r²SCAN predicts that a nearest-neighbor F_O–Al_La pair in hexagonal lanthanum oxide in P-3m1, No. 164 (Cs-symmetric center with net charge +1 at a 6-coordinated oxygen position) has an Al–O separation averaged over 4 neighbours of the defect's aluminum atom (70-site supercell, single-k-point sampling) of 1.801 Å, a smallest bond length r(F–La) at the defect centre (70-site cell, one-point Brillouin-zone sampling) of 2.586 Å and a net spin magnetic moment of 0 Bohr magnetons.